Within PBE+D3(BJ), NbWS4 (Pm, No. 6) is found to have a formation energy of -1.06 eV/atom.